Calculated properties

We ran r2SCAN+rVV10 on Ca2Zn3Bi4 (Cmce) and found that its free-carrier plasma energy without interband screening is 3.14 eV, its lowest unscreened intraband plasma energy over electric-field directions is 1.64 eV, its lowest plasmon energy ħω_pl is 12.68 eV, its αs (opaque sample) is 43 %, its fraction of daylight transmitted by a 10-nm-thick film is 14 % and its spectral width of the hyperbolic regime is 0.00 eV.
We ran r2SCAN on Tb2Tl (Pmmn, No. 59) and found that its free-carrier plasma energy without interband screening is 2.01 eV, its lowest unscreened intraband plasma energy over electric-field directions is 1.94 eV, its lowest plasmon energy ħω_pl is 11.96 eV, its αs (opaque sample) is 47 %, its fraction of daylight transmitted by a 10-nm-thick film is 28 % and its spectral width of the hyperbolic regime is 0.00 eV.
When ScZnAl (Immm, No. 71) is calculated with r2SCAN, the free-carrier plasma energy without interband screening is 4.85 eV, the lowest unscreened intraband plasma energy over electric-field directions is 4.67 eV, the lowest plasmon energy ħω_pl is 14.26 eV, the LSPR quality factor −ε′/ε″ (λ = 633 nm) is 0.08, the αs (opaque sample) is 45 % and the fraction of daylight transmitted by a 10-nm-thick film is 36 %.
When YMg2Au8 (C2/m, No. 12) is calculated with r2SCAN, the free-carrier plasma energy without interband screening is 5.14 eV, the lowest unscreened intraband plasma energy over electric-field directions is 5.03 eV, the LSPR quality factor −ε′/ε″ (λ = 633 nm) is 0.77, the αs (opaque sample) is 31 %, the fraction of daylight transmitted by a 10-nm-thick film is 26 % and the spectral width of the hyperbolic regime is 0.00 eV.
When CaZnGa4 (Cmcm, No. 63) is calculated with r2SCAN, the free-carrier plasma energy without interband screening is 5.42 eV, the lowest unscreened intraband plasma energy over electric-field directions is 4.95 eV, the lowest plasmon energy ħω_pl is 13.43 eV, the LSPR quality factor −ε′/ε″ (λ = 633 nm) is 0.78, the αs (opaque sample) is 24 % and the fraction of daylight transmitted by a 10-nm-thick film is 14 %.
When InGa2Sn2 (P4/mbm) is calculated with r2SCAN, the free-carrier plasma energy without interband screening is 7.78 eV, the lowest unscreened intraband plasma energy over electric-field directions is 6.79 eV, the lowest plasmon energy ħω_pl is 12.78 eV, the LSPR quality factor −ε′/ε″ (λ = 633 nm) is 1.6, the αs (opaque sample) is 14 % and the fraction of daylight transmitted by a 10-nm-thick film is 10 %.
When Ni2Cu3Ga8 (Cmmm, No. 65) is calculated with r2SCAN, the free-carrier plasma energy without interband screening is 7.52 eV, the lowest unscreened intraband plasma energy over electric-field directions is 7.32 eV, the lowest plasmon energy ħω_pl is 14.84 eV, the LSPR quality factor −ε′/ε″ (λ = 633 nm) is 0.02, the αs (opaque sample) is 28 % and the fraction of daylight transmitted by a 10-nm-thick film is 18 %.
When Mg2Pd3Si2 (R3m, No. 160) is calculated with r2SCAN, the free-carrier plasma energy without interband screening is 5.48 eV, the lowest unscreened intraband plasma energy over electric-field directions is 4.77 eV, the lowest plasmon energy ħω_pl is 2.67 eV, the width of the transparent window on the high-energy side of the plasmon is 0.00 eV, the LSPR quality factor −ε′/ε″ (λ = 633 nm) is 1.2 and the αs (opaque sample) is 34 %.
We ran r2SCAN on Ti2TaZn (P4/mmm, No. 123) and found that its free-carrier plasma energy without interband screening is 3.07 eV, its lowest unscreened intraband plasma energy over electric-field directions is 1.64 eV, its lowest plasmon energy ħω_pl is 14.64 eV, its αs (opaque sample) is 45 %, its fraction of daylight transmitted by a 10-nm-thick film is 20 % and its spectral width of the hyperbolic regime is 0.00 eV.
We ran r2SCAN on cubic Laves phase CuBe2 and found that its free-carrier plasma energy without interband screening is 5.89 eV, its LSPR quality factor −ε′/ε″ (λ = 633 nm) is 0.20, its αs (opaque sample) is 41 %, its fraction of daylight transmitted by a 10-nm-thick film is 36 % and its interband ε2 averaged over 800–2500 nm is 25.
We ran r2SCAN on ordered Ta0.5Nb2.5Rh (P-4m2, No. 115) and found that its free-carrier plasma energy without interband screening is 3.80 eV, its lowest unscreened intraband plasma energy over electric-field directions is 3.73 eV, its lowest plasmon energy ħω_pl is 10.48 eV, its LSPR quality factor −ε′/ε″ (λ = 633 nm) is 0.15, its αs (opaque sample) is 33 % and its fraction of daylight transmitted by a 10-nm-thick film is 11 %.
We ran r2SCAN on Y3MgPd2 (P4/mmm, No. 123) and found that its free-carrier plasma energy without interband screening is 4.45 eV, its lowest unscreened intraband plasma energy over electric-field directions is 3.63 eV, its lowest plasmon energy ħω_pl is 11.23 eV, its LSPR quality factor −ε′/ε″ (λ = 633 nm) is 0.52, its αs (opaque sample) is 40 % and its fraction of daylight transmitted by a 10-nm-thick film is 42 %.